Computed values

At the r2SCAN-L level, V substituting for Ta in TaW2Mo3 (P4/mmm) (1 in 4) shows a mean density of states in a window of roughly ±0.4 eV centred on E_F of 0.500 states/eV per atom.